{"compound": "AlSc2In", "space_group": "Cmcm", "method": "r2SCAN meta-GGA", "density of states within about 0.2 eV of the Fermi energy [states/eV per atom]": 0.506}
{"compound": "Sr2AlO4 (strontium aluminum oxide)", "space_group": "I4/mmm", "method": "rMS-RPBEl", "remark": "doubtful: the average over energy may be far from the value at the Fermi level itself, and can even change the other way", "density of states within about 0.2 eV of the Fermi energy [states/eV per atom]": 0.996}
{"compound": "Zr-Cu-Cd compound ZrCu2Cd", "space_group": "Fm-3m", "system": "in the unit cell of ZrCu2Ga", "method": "r2SCAN meta-GGA", "density of states within about 0.2 eV of the Fermi energy [states/eV per atom]": 0.313, "avg. Fermi velocity vF [10⁵ m/s]": 6.032}
{"compound": "Zn-Cu compound Zn2Cu", "space_group": "P4/nmm", "method": "DFT (PBEsol)", "density of states within about 0.2 eV of the Fermi energy [states/eV per atom]": 0.214}